First-principles data

Formula & Theory & Dimerisation energy (per dimer, negative if bound) [eV] \\
\hline
gaseous In(CH3)3 & r²SCAN+rVV10 & -0.51 \\